Computed values

polar orthorhombic HfO₂ (space group 29) with a cation-site Ce fraction of 6.25%, (111) film at +1% biaxial strain, one quasi-random Hf30Ce2O64 cell, uniform polarization reversal through the tetragonal structure; DFT (LDA) (remark: the same calculation in r2SCAN+rVV10 missed its lab check; real films switch at far lower fields); ideal coercive field from the steepest point of the switching energy profile, forward: 15.0 MV/cm; intrinsic switching field from the maximum slope of the energy path, backward: 15.0 MV/cm
orthorhombic Hf0.5Zr0.5O2 between TiN(111) electrodes with 5.6 more O per nm², O atom (bonded to 1 Ti at 1.92 Å and 2 Zr at 2.01 to 2.07 Å; 1.9 Å into the orthorhombic Hf0.5Zr0.5O2 from the electrode's outer plane that the polarization points away from) in a stack; LAK ΔSCF on r²SCAN geometries (remark: atoms' shifts narrowly missed their lab check; one small model of the interface; the oxide has a head-to-head domain wall; the oxide's binding energies are probably too high); binding energy of the oxygen 1s core level from the Fermi energy, calibrated using one experimental line: 530.28 eV
V_O near the a-SiO₂/a-InGaZnO₄ interface, 6.3 Å into the amorphous InGaZnO4 from interface 2, total charge +1, reaction: H in the O vacancy → the vacancy + H on a nearby anion; HSE06 + transition-state theory with a kT/h prefactor (remark: one path at one site in one model; not checked against measurements); base-10 logarithm of the zero-point-corrected forward rate in s⁻¹ at 125 °C: -4.2; base-10 logarithm of the zero-point-corrected forward rate in s⁻¹ at 400 °C: 3.0; log10 k_r (s⁻¹, ZPE-corrected, T = 125 °C): 4.1; log10 k_r (s⁻¹, ZPE-corrected, T = 400 °C): 7.9
rhombohedral zinc indium gallium oxide ZnInGaO₄ (R3m, rhombohedral), N_O, on the 3a site with 3 Ga neighbours at a mean 1.91 Å; DFT (r2SCAN); unpaired electron count at charge +1: 0.0; unpaired electron count at charge 0: 1; unpaired electron count at charge -1: 0.0; N local moment for q = 0 (PAW sphere): 0.56 μ_B
one Cu atom filling a single Ni vacancy 3.8 Å beneath the Si-terminated (111) facet of NiSi₂; r²SCAN+rVV10 on rescaled rev-vdW-DF2 geometries (remark: the same calculation in rev-vdW-DF2 missed its lab check on pure metals); Cu-on-Ni substitutional formation energy E_form with chemical potentials from the elemental solids (Ni ferromagnetic): 2.06 eV
the transition state of the gas-phase reaction WF6 + cyclo[NHSiH2NHSiH2] → W(NHSiH2NHSiH2F)F5, singlet path; second reactant: a molecular model of a silazane ring of two Si; surface modeled: silicon nitride; ωB97X-D3(BJ); incipient Si–F bond distance: 1.96 angstrom; Mayer bond order of the developing silicon–fluorine bond: 0.43
zinc-blende GeSi (F-43m), Ta on Ge's site; DD-RSH-CAM (remark: unreliable, as a larger cell changes the relaxation energy greatly); average vibrational quantum for electron capture by a centre of charge 0: 30 meV
Hf₀.₅Zr₀.₅O₂ in the orthorhombic Pbcn structure with 12.5% In and 12.5% Nb substitution on the cation sublattice, stress-free, one quasi-random Hf12Zr12In4Nb4O64 cell; r²SCAN+rVV10; effective coordination number (ECN) of Nb: 5.5; average bond length of Nb: 1.976 angstrom; effective coordination number (ECN) of O: 2.8; average bond length of O: 2.074 angstrom